Within DFT-PBEsol, Cu_5 on bare Ge(100)-p(2×2) featuring buckled surface dimers, no passivation (lowest form found, unreacted with the surface) (remark: the same calculation in r2SCAN+rVV10 missed its lab check; an atom lies within the surface; may include a change of the surface itself; includes the cost of raising sunken adatoms to the surface) is found to have a binding energy per atom relative to isolated adatoms (positive = bound) of 0.15 eV and an E_(N−1) + E1 − EN (adsorbed clusters and isolated adatom) of 0.29 eV.
Within DFT-PBEsol, Al5 cluster on Cu(100) (lowest form found, unreacted with the surface) (remark: the same calculation in r2SCAN+rVV10 missed its lab check; a larger cell may hold a lower, longer shape) is found to have a binding energy per atom relative to isolated adatoms (positive = bound) of 0.20 eV, an E_(N−1) + E1 − EN (adsorbed clusters and isolated adatom) of 0.17 eV, a ΔE per atom relative to bulk metal of -0.24 eV, a binding energy per atom relative to free atoms (positive = bound) of 4.05 eV and a fragmentation energy into adsorbed clusters of 3 and 2 atoms of 0.53 eV.